First-principles data

r2SCAN, with HSE06's ε∞ run on Ac₃CoO₆ in No. 36 finished: ε(0) = 16.3
B3LYP run on scheelite-type BaWO4 in I41/a finished: ε(0) = 9.0 [lab value: static permittivity = 8.1 (scheelite, ceramic, at microwave frequency)]